According to r2SCAN, half-Heusler ScPtBi has an absorptive part of the interband relative permittivity at 0.5 eV of 10, an absorptive part of the interband relative permittivity at 0.75 eV of 10, an absorptive part of the interband relative permittivity at 1 eV of 10, an absorptive part of the interband relative permittivity at 1.25 eV of 10, an absorptive part of the interband relative permittivity at 1.5 eV of 10 and an absorptive part of the interband relative permittivity at 2 eV of 20.
According to r2SCAN, tetragonal Sr2YPd4Ga3 (P-4m2, No. 115) has an absorptive part of the interband relative permittivity at 3 eV of 6.7 and an absorptive part of the interband relative permittivity at 5 eV of 5.3.
At the r2SCAN level, YPtAl4 (Cmcm) shows an absorptive part of the interband relative permittivity at 0.5 eV of 50, an absorptive part of the interband relative permittivity at 0.75 eV of 37, an absorptive part of the interband relative permittivity at 1 eV of 30, an absorptive part of the interband relative permittivity at 1.25 eV of 31, an absorptive part of the interband relative permittivity at 1.5 eV of 30 and an absorptive part of the interband relative permittivity at 2 eV of 23.
At the r2SCAN level, orthorhombic ordered ScIn1.5Al0.5 (Cmmm, No. 65) shows an absorptive part of the interband relative permittivity at 3 eV of 14 and an absorptive part of the interband relative permittivity at 5 eV of 11.
At the r2SCAN level, tetragonal Fe2TiSi (P4/mmm, No. 123) shows an absorptive part of the interband relative permittivity at 3 eV of 26 and an absorptive part of the interband relative permittivity at 5 eV of 11.
According to r2SCAN, YPdSi (Pmmn) has an absorptive part of the interband relative permittivity at 0.5 eV of 38, an absorptive part of the interband relative permittivity at 0.75 eV of 27, an absorptive part of the interband relative permittivity at 1 eV of 20, an absorptive part of the interband relative permittivity at 1.25 eV of 19, an absorptive part of the interband relative permittivity at 1.5 eV of 17 and an absorptive part of the interband relative permittivity at 2 eV of 15.
According to r2SCAN, tetragonal HoCoIn5 (P4/mmm, No. 123) has an absorptive part of the interband relative permittivity at 3 eV of 17 and an absorptive part of the interband relative permittivity at 5 eV of 7.2.
According to r2SCAN, orthorhombic La2Pd (Pnma, No. 62) has an absorptive part of the interband relative permittivity at 0.5 eV of 79, an absorptive part of the interband relative permittivity at 0.75 eV of 46, an absorptive part of the interband relative permittivity at 1 eV of 30, an absorptive part of the interband relative permittivity at 1.25 eV of 33, an absorptive part of the interband relative permittivity at 1.5 eV of 31 and an absorptive part of the interband relative permittivity at 2 eV of 17.